Simulation summary

| Crystal | Symmetry | System | Theory | Remark | Result |
|---|---|---|---|---|---|
| Cs2PtH4 (cesium platinum hydride) | P42/mnm | (100) slab, film thickness 15.2 Å | HSE06 hybrid DFT | - | calculated electronic band gap 3.97 eV |
| Y4AsPSe2 | P2/m | phosphorus-site antimony (SbP), substitution level 1/4 | DFT (PBEsol) | - | N(E) within ~0.4 eV of E_F 0.319 states/eV per atom |
| YScPd2 intermetallic | Fm-3m | - | SevenNet-l3i5 (machine-learned potential) | without LO-TO splitting | maximum zone-center phonon frequency (no LO-TO splitting) 200 cm^-1 |
| Zn6Se5Te(10-10) surface | P31m | film thickness 6.0 Å | HSE06 hybrid DFT | - | specific surface energy 0.33 J m-2 |
| Ba3ZrTa2O9 (barium zirconium tantalum oxide) | P4/mmm | - | r2SCAN-L | - | N(E) within ~0.4 eV of E_F 0.200 states/eV per atom |
| Pb2FeNbO6 (lead iron niobium oxide) | I4/mmm | lead-site thallium (TlPb), substitution level 1/6 | HSE06 hybrid DFT | not the ground state | largest single-site spin moment (m_max) 4.170 μB |
| TiV27Co4 | I4/mmm | - | HSE06 hybrid DFT | - | N(E) within ~0.4 eV of E_F 0.916 states/eV per atom |
| BeO2 | Pa-3 | - | AK13 | - | calculated electronic band gap 5.36 eV |